Simulation summary

Crystal; Symmetry; Method; Volume [Å³/atom]
K2WBr5Cl; I4mm, no. 107; SevenNet-l3i5 (machine-learned potential); 32.8
CoCu3; C2/c, no. 15; MACE-MPA-0 (machine-learned potential); 11.7